Simulation summary

Formula; Space group; System; Method; Ionization potential [eV]
LiH2N; C2/c; sheet, 1 layer; r²SCAN+D3(BJ); 4.60